1. wurtzite ZnO, N_{O}–S_{O} pair, charge 0, spin 1/2, about Cs symmetry, nucleus: Zn with 3 O at 1.96 to 1.99 Å and 1 N at 1.97 Å, 1.97 Å from the atom with the most spin, mean of 2 alike: r2SCAN on HSE06 geometries (remark: the isotropic part lacks core polarization) isotropic hyperfine coupling constant of ⁶⁷Zn -8.97 MHz, Zn-67 anisotropic HFCC A_dip (A∥ = A_iso + 2A_dip) 4.86 MHz